Simulation summary

hexagonal La2O3 [P-3m1], C on O's site, net spin 0 μB at charge +4 and 1 μB at charge +3, in a metastable form at charge +4 by HSE06 (remark: one charge is never the lowest (negative U); such barriers missed their lab check, and real ones can be far lower) -> Marcus activation energy for electron capture by the defect in charge state +4 0.30 eV
reaction of TiClI₃ with HCl to form TiCl₂I₂ and HI in the gas phase by ωB97X-D3(BJ) -> Ti–I bond distance (reacting bond, first reactant) 2.49 Å, Mayer bond order of the reacting Ti-I bond in the first reactant 1.32, net charge on the Ti atom in reactant 1 by Hirshfeld partitioning 0.23 e, reacting H-Cl bond distance in reactant 2 1.28 Å, Mayer bond order of the reacting H-Cl bond in the second reactant 0.99